Calculated properties

Calculations on the reaction SiCl2(g) + Cl* → SiCl3* (insertion in a surface bond) at a surface Si atom on Cl-covered Si(001)-2×1, with one P atom just under the site (2.36 nm² cell) with r2SCAN+rVV10 (remark: not checked against measurements) yield an activation barrier (from the start of the path) of 0.15 eV, a transition-state energy (relative to the separated reactants) of -0.13 eV, a reverse barrier of 1.39 eV and an overall barrier (largest rise from any state to a later one) of 0.15 eV. With r2SCAN, we obtain for the point defect N(Ga) in hexagonal gallium(III) nitride (overall spin moment 0 μB when the defect charge is +2, 1 μB when it is +1, metastable arrangement when it is +1) (remark: this method missed its lab check) a transition level above valence band (+2/+1) of 0.42 eV and a transition level below conduction band (+2/+1) of 1.94 eV. Calculations on random substitution of rhodium by aluminum in metallic rhodium (Fm-3m) (N_defects/N_sites = 12.0/100) with r2SCAN on PBEsol geometries yield a density of states at the Fermi level of 1.1 states/(eV atom). Calculations on an O atom (bonded to 2 Ga and 1 Zn; 3.00 Å from the defect) at an O vacancy (charge +2; the missing O was bonded to 1 In and 2 Ga; nearest metals Ga at 2.4 Å, Zn at 2.7 Å, Ga at 2.7 Å, In at 2.8 Å and Zn at 2.8 Å) in a-InGaZnO₄ cooled at a rate of 3 × 10¹² K/s with r2SCAN (remark: not checked against measurements; a learned potential made the glass; without the cell's charged background, about 0.2 eV higher per unit of positive charge; with the core hole its sign may differ) yield an initial-state O 1s binding-energy shift (relative to its element's mean in the defect-free film) of 0.74 eV and an initial-state O 1s binding-energy shift (relative to the same atom without the defect) of 0.35 eV. Calculations on rutile TiO2 with 1 Gd for Ti and 1 interstitial H in 8 formula units (lowest arrangement found, stress-free, space group P1, the ideal rutile cell's axes a ≤ b) with PBEsol on r2SCAN+rVV10 geometries (remark: not checked against measurements) yield a mean Born effective charge of Ti along a of 5.56 e, a mean Born effective charge of Ti along b of 5.63 e, a mean Born effective charge of Ti along c of 6.63 e, a mean Born effective charge of Gd along a of 4.30 e, a mean Born effective charge of Gd along b of 4.29 e and a mean Born effective charge of Gd along c of 5.03 e. Calculations on a Si dangling bond (backed by three Si, a centre of the Pb family) near the interface of Si4O5N2 on Si(001) (0.9 Å into the Si from interface 1, total charge 0, reaction: Si-H + HF → Si-F + H2) with HSE06 (remark: one path at one site in one model; not checked against measurements) yield a reverse barrier of 1.96 eV. Calculations on gaseous CoBr2⁻ (triplet, anion of: cobalt dibromide) with ωB97X-D3(BJ) yield a Hirshfeld charge on the Co atom of -0.10 e, a Hirshfeld charge on each Br atom of -0.45 e, a Hirshfeld spin population on the Co atom of 1.93 and a Hirshfeld spin population on each Br atom of 0.03. With RPBE + defect scattering theory, we obtain for the point defect Alᵢ in ZrAl (Cmcm) (remark: not checked against measurements; another form has nearly the same energy) a residual resistivity in the dilute limit (averaged over directions) of 28.3 μΩ cm per at.%. With rev-vdW-DF2, we obtain for NH-covered Si-terminated C54-TiSi₂(111) (slab area 1.36 × 10⁻¹⁴ cm² per cell) (remark: not checked against measurements; lies above a mixture of thinner and denser layers in rev-vdW-DF2) a mean formation energy per adsorbate (6.6 per nm², against NH3(g) and H2(g)) of -0.49 eV. With transition-state theory on PBEsol with r2SCAN+rVV10's prefactor, we obtain for a lone Cu adatom on the Sb-alloyed W(110) surface, with Sb in 25% of top-layer sites (remark: not checked against measurements; the added element's arrangement is assumed) a rate per path of hopping in the easiest direction (25 °C) of 0.39 s⁻¹, a rate per path of hopping in the easiest direction (100 °C) of 150 s⁻¹, a rate per path of hopping in the easiest direction (250 °C) of 140000 s⁻¹ and a rate per path of hopping in the easiest direction (400 °C) of 6.3e+06 s⁻¹. With r2SCAN ΔSCF on r2SCAN+rVV10 geometries, we obtain for a Cl atom (bonded to H, and to Ru of the surface) of intact adsorbed HCl on bare, unpassivated (110) RuAl (surface coverage 1.00 nm⁻²) (remark: not checked against measurements; at best metastable, as a reacted form is lower) a core-level Cl 2p3/2 binding-energy shift (relative to Cl bonded to H in gaseous HCl, after adding the adsorbate-free surface's work function) of -1.93 eV, an initial-state part of the Cl 2p3/2 shift (relative to Cl bonded to H in gaseous HCl, after adding the adsorbate-free surface's work function) of 1.58 eV and a final-state (screening) part of the Cl 2p3/2 shift (relative to Cl bonded to H in gaseous HCl, after adding the adsorbate-free surface's work function) of -3.51 eV. With r2SCAN-D4/SMD//B3LYP-D4, we obtain for the aqueous cleavage of the Zn-O bond of Zn(OH)(H2O)2-OZn(OH)(H2O)2 (a cluster model of an oxide of In, Ga, Zn or Sn, such as IGZO or ITO) by Cl⁻ (microsolvated by 3 extra waters, 1 mol/L etchant, metal binds the entering ligand first) (remark: this method missed its lab check; the metal has fewer neighbors than in many solids, so may react far more easily than its film; the metal may hold too few waters; ωB97M-V's barriers on metals are below measured ones; forms with a further bridge, which can be much lower, were left out) a Gibbs energy barrier at 25 °C (largest rise from the reactants or any minimum reached first) of 34.2 kJ/mol and a log10 of the Eyring rate per bond in s⁻¹ (25 °C, 1 mol/L of etchant) of 6.8. With HSE06, we obtain for the point defect v(Hf) in zircon-type hafnium orthosilicate (charge -1, spin 1/2, about C1 symmetry, nucleus: Hf with 8 O at 2.10 to 2.26 Å, 4.55 Å from the atom with the most spin) (remark: this charge is never the stable one) a net spin on the atom (in its Voronoi cell) of 0.000 electrons. Calculations on GeH₄ adsorbed on hydroxylated hexagonal La₂O₃(0001) with 10.0 OH per nm² (0.83 intact molecules per nm²) with RPBE-D3//r2SCAN+rVV10 (remark: not checked against measurements; one of several forms of this termination; the surface is metastable, as it has a lower form) yield an adsorption energy (negative if bound) of -0.32 eV. With r2SCAN on HSE06 geometries, we obtain for the point defect Nᵢ in zinc blende gallium(III) arsenide (charge 0, spin 1/2, about C2v symmetry, nucleus: Ga with 4 As at 2.43 to 2.45 Å, 5.8 Å from the atom with the most spin, mean of 4 alike) (remark: the isotropic part lacks core polarization; in a test radical the isotropic part was over 25% off the all-electron value) an isotropic ⁶⁹Ga hyperfine coupling a of 23.4 MHz and an axial ⁶⁹Ga hyperfine coupling b (A∥ = a + 2b) of 2.77 MHz. Calculations on CH₂CHCH₂-covered Si-terminated NiSi₂(111) (slab area 1.15 × 10⁻¹⁴ cm² per cell) with RPBE//rev-vdW-DF2 (remark: not checked against measurements) yield a mean formation energy per adsorbate (0.9 per nm², against CH4(g) and H2(g)) of 3.17 eV, a mean formation energy per adsorbate (1.7 per nm², against CH4(g) and H2(g)) of 3.35 eV and a mean formation energy per adsorbate (7.8 per nm², against CH4(g) and H2(g)) of 4.03 eV. With rev-vdW-DF2 on r2SCAN+rVV10 geometries, we obtain for one H2 molecule in amorphous hydrogenated silicon carbonitride (a-SiCN:H) containing 39 at.% hydrogen (Si₃₆N₂₂C₂₈H₅₄ model) (closest guest–host pair H···H at 1.90 Å, in one cell's bottleneck centred 2.11 Å from the nearest atom of the glass without the guest) (remark: not checked against measurements; the glass is a bond-switching model; what the saddle joins is unconfirmed; the top is approximate, as no saddle converged) a barrier to permeation (highest point of the easiest path through the glass, relative to the free gas) of 0.09 eV and a barrier to diffusion (highest point of the easiest path through the glass, relative to the lowest site) of 0.20 eV. With HSE06 on r2SCAN+rVV10 geometries, we obtain for an anatase-based superlattice with TiO₂ and HfO₂ layers parallel to the (001) plane (period: 2 + 2 cation planes, stress: zero, space group: P21/m) (remark: not checked against measurements) a calculated band gap of 4.08 eV. Calculations on AlMe3 adsorbed on bare tetragonal SrTiO3(001), SrO-ended (0.83 intact molecules per nm²) with r2SCAN+rVV10 (remark: the real surface's reconstruction is left out) yield a net Bader charge on the adsorbate of -0.03 e and a vacuum level shift on adsorption of 0.93 eV. With r2SCAN, we obtain for the 13 O atoms (those within 4 Å of the defect) at an O vacancy (charge +2; the missing O was bonded to 2 In, 1 Ga and 1 Zn; nearest metals In at 2.1 Å, In at 2.3 Å, Ga at 2.4 Å, Zn at 2.9 Å and Ga at 3.3 Å) in amorphous In-Ga-Zn oxide (In:Ga:Zn = 3:1:2) (remark: not checked against measurements; a learned potential made the glass; includes a lasting rearrangement of the glass; without the cell's charged background, about 0.2 eV higher per unit of positive charge) a mean initial-state O 1s binding-energy shift (relative to the same atoms without the defect) of 0.06 eV. Calculations on RuOCp adsorbed on Ru(10-11) with rev-vdW-DF2 yield a net Bader charge on the adsorbate of -0.50 e, a work function change on adsorption (one adsorbate per 0.93 nm²) of -0.99 eV and a highest harmonic wavenumber of the adsorbate of 3156 cm-1. Calculations on P substituting for W at the coincidence interface of tetragonal WSi2(110) with Si-terminated 3C-SiC(111) (areal solute density 1/0.71 nm⁻², commensurate 4:9 surface cells, θ = 0.2°, ε(SiC) = -1.7%, -2.5%) with r2SCAN (remark: not checked against measurements; an idealized interface, with no sites tried inside the SiC) yield a segregation energy from a substitutional site in bulk WSi2 (negative if bound) (most stable site) of -3.38 eV. With rev-vdW-DF2, we obtain for MoO₂Br adsorbate on Mo₃Si(110), Si-terminated a zero-point energy change on adsorption of 0.03 eV, a net Bader charge on the adsorbate of -1.97 e, a work function change on adsorption (one adsorbate per 1.35 nm²) of 0.33 eV and a highest harmonic wavenumber of the adsorbate of 640 cm-1. Calculations on the Σ73 (981)[-111] symmetric tilt grain boundary in fcc Ir with r2SCAN (remark: not checked against measurements) yield a work of cleaving the perfect crystal on the boundary's planes of 6.29 J/m². Calculations on HfO₂ (polar orthorhombic Pca2₁) doped with Mg on 3.12% of the cation sublattice and charge-balanced by vacancies on 1.56% of O sites (film orientation (001), -3% biaxial strain, Hf₃₁MgO₆₃ simulation cell, one quasi-random structure) with LDA (remark: not checked against measurements) yield a mean static permittivity (at fixed strain) of 19.6, a static permittivity normal to the film (at fixed strain) of 21.2, a mean optical permittivity of 5.11, a static permittivity along the long axis a (at fixed strain) of 17.2, a static permittivity along b (at fixed strain) of 20.3 and a static permittivity along the polar axis c (at fixed strain) of 21.2. Calculations on a surface Si atom (bonded to 3 Si, and to Cl of the adsorbate; 0.4 Å below the adsorbate-free surface's top heavy atom; one of 3 alike) beside reacted GaCl3 (split into Ga (on Si) and 3 × Cl (on Si)) on pristine p(2×2)-reconstructed Si(100) with buckled dimers (surface coverage 0.85 nm⁻²) with HSE06 ΔSCF on r2SCAN+rVV10 geometries (remark: its lab check passed, but had no case like this; other products may be lower) yield a core-level Si 2p3/2 binding energy (from the vacuum level of the adsorbate-free surface, calibrated to one measured line) of 105.21 eV and a core-level Si 2p3/2 binding-energy shift (relative to the substrate's own line) of 0.91 eV. With HISS, we obtain for substitutional F on the O site in amorphous In-Zn-O (In:Zn = 1:2) (at an O site originally bonded to Zn at 1.95 Å, In at 2.15 Å, In at 2.23 Å, Zn at 2.46 Å, In at 2.48 Å) (remark: a learned potential made the glass; not checked against measurements; one site in one model) a transition level below conduction band (+1/-1) of -1.23 eV. Calculations on an adatom of Cl on free-standing monolayer SnSe (puckered) with r2SCAN+rVV10 (remark: such values missed their lab check) yield a transition level above valence band (+1/-1) of 0.28 eV, a transition level below conduction band (+1/-1) of 1.11 eV and a transition level relative to the vacuum level (+1/-1) of -4.37 eV. With rev-vdW-DF2, we obtain for cleavage of chlorine from surface-bound SiCl₂, with SiCl and Cl both staying adsorbed, on NbSi₂(10-12) terminated by silicon (remark: not checked against measurements) a reaction energy (each species adsorbed separately) of -0.88 eV. With ωB97X-D3(BJ), we obtain for the exit-channel complex of the protolysis Rh(CH₂CHCH₂)₃(g) + HI(g) → Rh(CH₂CHCH₂)₂I(g) + CH₃CHCH₂(g) (spin multiplicity 1) a H-C distance (bond that the reaction forms) of 1.10 Å and a H-C Mayer bond order (bond that the reaction forms) of 0.96. Calculations on a lone Ru adatom on the Al-alloyed Cu(111) surface, with Al in 25% of top-layer sites with RPBE (remark: not checked against measurements; functionals disagree on its spin; the added element's arrangement is assumed) yield a hopping diffusion barrier in the easiest direction of 0.278 eV. With ωB97X-D3(BJ), we obtain for the transition state of the gas-phase reaction Al(CH3CH(CH3)O)(CH3)2 + cyclo[OSiH2OSiH2OSiH2] → Al(OSiH2OSiH2OSiH2CH3)(CH3CH(CH3)O)(CH3) (singlet path; second reactant: a molecular model of a siloxane ring of three Si; surface modeled: silica) a Al-C distance (breaking bond) of 2.13 Å, a Al-C Mayer bond order (breaking bond) of 0.54, a Si-O distance (breaking bond) of 1.87 Å, a Si-O Mayer bond order (breaking bond) of 0.60, a Al-O distance (forming bond) of 1.80 Å and a Al-O Mayer bond order (forming bond) of 0.68.